Calculated properties

- NH3-assisted hydrolysis of the Si–N bond in the silicon nitride cluster model Si(NHSiH3)3-NH2 in aqueous solution, 3 additional explicit H₂O, etchant at 1 mol L⁻¹, associative reaction path: PBE0-D3(BJ)/SMD//B3LYP-D4 (remark: this method missed its lab check; the change with temperature is unreliable; ωB97M-V's Si-N barriers are far below those from measured etch rates) log10 of the per-bond transition state theory rate in s⁻¹ at 80 °C in 1 M etchant 1.9
- InP(110) slab, initially bare, with H surface coverage of 16.3 atoms per square nanometre, removal of one surface atom as InH(g), 1.47 nm² surface cell: RPBE//r2SCAN+rVV10 (remark: not checked against measurements; a rebuilt layer, which a real surface needn't reach; an upper bound) lowest removal energy found among the sites, with any ligands supplied by the surface 1.62 eV
- amorphous InGaZnO4 cooled from the melt at 3 K/ps, Zn atom (neighbours O at 1.90, 1.98 and 2.04 Å; H at 1.74 Å; nearest metal Ga at 2.85 Å; 1.74 Å from the defect) at an O vacancy holding one H (charge +1; as H on metal; the missing O was bonded to 2 In and 1 Zn; nearest metals Zn at 1.8 Å, In at 2.1 Å, In at 2.1 Å, Ga at 3.3 Å and Zn at 3.5 Å): r2SCAN ΔSCF (remark: not checked against measurements; a learned potential made the glass; without the cell's charged background, about 0.2 eV higher per unit of positive charge) E_B(Zn 2p) − ⟨E_B(Zn 2p, defect-free film)⟩ 0.70 eV
- a-In-Ga-O (cation ratio In:Ga = 1:5), O atom (bonded to 3 Ga; 3.85 Å from the defect) (the lower in coupling of 2 such) at interstitial H (charge +1; as a hydroxyl; nearest metals Ga at 2.4 Å, Ga at 2.6 Å, In at 2.7 Å, Ga at 2.9 Å and Ga at 3.6 Å): r2SCAN meta-GGA (remark: such values missed their lab check; a learned potential made the glass) C_Q(¹⁷O) 4.67 MHz, quadrupolar asymmetry 0.12
- Mo (space group No. 229), Br bound to a monovacancy: r2SCAN meta-GGA (remark: not checked against measurements; the small cell strains the interstitial, raising its energy) log₁₀ c_v for 50% Br trapping at 100 °C (c_v in vacancies per host atom) -111.4, log₁₀ c_v for 50% Br trapping at 400 °C (c_v in vacancies per host atom) -61.8, log₁₀ c_v for 50% Br trapping at 800 °C (c_v in vacancies per host atom) -38.8
- gas-phase reaction Hf(CH3)2Cp2 → Hf(CH2)Cp2 + CH4: rev-vdW-DF2//PBE0-D3(BJ) (remark: the same calculation in ωB97M-V missed its lab check on main-group barriers; the saddle lies below the separated products) ΔH‡ at 298 K for one step 150.4 kJ mol⁻¹
- the gas-phase reaction AlH2(OMe) → AlH(OMe) + H: a collision-limit estimate on r2SCAN-D4//PBE0-D3(BJ) (remark: not checked against measurements) upper limit of log10 k∞ (k∞ in s⁻¹) at 200 °C -20.4, upper limit of log10 k∞ (k∞ in s⁻¹) at 300 °C -13.9, upper limit of log10 k∞ (k∞ in s⁻¹) at 400 °C -9.4
- CuAl2 (space group No. 140), freestanding 0.57 nm (110) film, atomic layers: 5, termination: Al on both faces, as-cut spacing to next Al layer: 1.35 Å, adsorbate: ordered F on top face, coverage: 4.9 atoms/nm²: RPBE on rescaled r2SCAN geometries density of states at the Fermi energy per conductor atom 0.435 states/(eV atom)
- *Mo(NH)Br4 → *MoBr4 + *NH on β-Mo2N(001) (Mo/N-terminated): optB88-vdW//rev-vdW-DF2 (remark: this method puts whole depositions too far uphill) energy of reaction with all species adsorbed separately -0.78 eV
- amorphous HfO2 with 6.7 OH/nm², inhibitor layer of diethyl disulfide (bound by Et2S2 → Et2S2*), 1.19 nm² supercell: HSE06-D3(BJ)//r2SCAN+rVV10 (remark: r2SCAN+rVV10 missed its lab check on layers' densities and losses; one more molecule would fit; one patch of a glass that a learned potential made; this layer may not form) reaction energy per additional molecule on increasing the coverage from 0 to 0.8 nm⁻² -1.46 eV, reaction energy per additional molecule on increasing the coverage from 0.8 to 1.7 nm⁻² -0.77 eV
- NbN (space group P-6m2), Al migration by the vacancy mechanism, on N's site, paired with a vacancy of N: optB86b-vdW on r2SCAN geometries (remark: not checked against measurements) solute–vacancy binding energy (positive = attractive) 0.49 eV
- the reaction AlHCl2* → AlHCl* + Cl* on Al/Ni-terminated NiAl(110): harmonic transition-state theory on optB88-vdW//rev-vdW-DF2 (remark: the same calculation in rev-vdW-DF2 missed its lab check on barriers; no saddle was found on the path) 200 °C forward rate constant, log10(k/s⁻¹) 8.0, 300 °C forward rate constant, log10(k/s⁻¹) 9.0, 400 °C forward rate constant, log10(k/s⁻¹) 9.7, log10 of the reverse reaction rate per site in s⁻¹ at unit coverages and 300 °C 13.1, reactive sticking coefficient at 300 °C (log10) 0.0
- KHg2 (space group No. 74), r2SCAN-relaxed structure, a < b < c: PBEsol + Boltzmann transport with a constant mean free path (remark: the same calculation in r2SCAN missed its lab check) 1/(e·abs(mean R_H)) at 295 K 2.54 ×10²² cm⁻³, Hall mobility at 295 K divided by the mean free path in nm 1.37 cm²/Vs
- RuAl (space group No. 221), helium diffusing interstitially, He partial pressure 1 bar, ideal dilute solution model, compounds not considered: r2SCAN+rVV10 + harmonic transition-state theory on rescaled r2SCAN geometries and vibrations (remark: not checked against measurements; the barrier differs much at the rougher settings that chose the path) log10 permeability in atoms/(m·s) at 100 °C -52.5, log10 permeability in atoms/(m·s) at 400 °C -21.7, log10 permeability in atoms/(m·s) at 800 °C -7.4
- reaction Sc(acac)* + H* → Sc* + Hacac* on Al/Sc-terminated Al3Sc(111), Hacac: acetylacetone (enol), acac: acetylacetonate: r2SCAN+rVV10//rev-vdW-DF2 (remark: this method puts whole depositions too far uphill) energy of reaction with all species adsorbed separately 2.67 eV
- single gas-phase pair of neutral S and Hf atoms, collision: head-on, energy: CM frame, electronic state: lowest found: scalar-relativistic MP2 (remark: not checked against measurements; lacks spin-orbit coupling, which matters here) internuclear separation at closest approach for E = 1 eV 1.642 Å, internuclear separation at closest approach for E = 3 eV 1.597 Å, internuclear separation at closest approach for E = 10 eV 1.485 Å, internuclear separation at closest approach for E = 30 eV 1.306 Å, internuclear separation at closest approach for E = 300 eV 0.808 Å
- a-In-Zn-O (cation ratio In:Zn = 1:5), O atom (bonded to 1 In and 3 Zn; 3.12 Å from the defect) at an O vacancy holding one H (charge +1; as H on metal; the missing O was bonded to 4 Zn; nearest metals Zn at 1.8 Å, Zn at 1.8 Å, Zn at 2.4 Å, Zn at 2.9 Å and Zn at 3.1 Å): LAK on r2SCAN geometries (remark: such values missed their lab check; a learned potential made the glass) C_Q(¹⁷O) 1.21 MHz
- Cl at the Σ13 (510)[001] STGB in fcc Cu, substitutional at a Cu site 0.8 Å from the GB plane, one solute per 0.98 nm²: r2SCAN meta-GGA (remark: this method missed its lab check) segregation energy relative to a substitutional site in bulk Cu (negative = favorable segregation) -1.40 eV
- gas-phase dissociative ionization e⁻ + SiMe2Et → SiMe2⁺ + C2H5 + 2 e⁻: r2SCAN-D4//ωB97X-D3(BJ) (remark: not checked against measurements) thermodynamic energy threshold E_thr at 0 K 10.07 eV
- reaction Rh(Me-amd)(CO)2* + H* → Rh(CO)2* + HMe-amd* on Si-terminated MnP-type RhSi(011) (axes b < a < c), HMe-amd: N,N'-dimethylacetamidine, Me-amd: N,N'-dimethylacetamidinate: rev-vdW-DF2 (remark: this method missed its lab check) reaction barrier referenced to the separately adsorbed reactants 0.51 eV
- complex formed between WCl5 and Si(NH2)(OSiH3)3 in the gas phase before they react to yield W(NH2)Cl4 and SiCl(OSiH3)3, doublet; second reactant: a molecular model of an amino group on oxide; surface modeled: silicon oxynitride: r2SCAN-D4//ωB97X-D3(BJ) (remark: not checked against measurements; strong spin-orbit coupling is left out) ΔH(298 K) relative to separated reactants -106.9 kJ mol⁻¹
- wurtzite-structure AlN alloyed with B at 16.7% cation-site occupancy, B atoms filling entire columns along c, Al40B8N48 periodic cell, no epitaxial constraint, relaxed lattice: HSE06 hybrid DFT (remark: not checked against measurements) cell length a 3.021 Å, cell length c 4.811 Å
- reaction TaNBr* + H* → TaN* + HBr* on N-terminated ε-TaN(10-11): harmonic transition-state theory on RPBE//rev-vdW-DF2 (remark: probably too high; only an estimate, as no saddle converged) log10(k_f/s⁻¹) at 200 °C, per site at unit coverages -22.8, log10(k_f/s⁻¹) at 300 °C, per site at unit coverages -16.4, log10(k_f/s⁻¹) at 400 °C, per site at unit coverages -11.8, log10 of the reverse reaction rate per site in s⁻¹ at unit coverages and 300 °C 8.1
- amorphous WO3 with 4.1 OH per nm² (a model of tungsten's native oxide), carrying the product of Mo(CO)6 → Mo(CO)5* + CO, H2 adsorbed, 1.46 nm² supercell: HSE06-D3(BJ)//r2SCAN+rVV10 (remark: not checked against measurements; one patch of a glass that a learned potential made; the precursor's own reaction is doubtful) adsorption energy of the intact molecule, negative when bound -0.14 eV